Calculated properties

otherwise clean Ge(001)-2×1, reaction H* + Cl* → HCl(g) (recombinative desorption) at neighbouring atoms of two dimers in one row (Ge-H and Sn-Cl), 2.56 nm² cell
functional: HSE06-D3(BJ)//r²SCAN+rVV10
remark: not checked against measurements
ΔE to the non-interacting products (reaction energy): 1.58 eV
reaction energy with products still adsorbed: 1.22 eV
ΔE_des of the gaseous product: 0.36 eV

surface reaction H2O* + I* ⟶ HI* + OH* on the Mo(321) slab
functional: optB88-vdW//rev-vdW-DF2
remark: not checked against measurements
ΔE_rxn (species adsorbed separately): 0.71 eV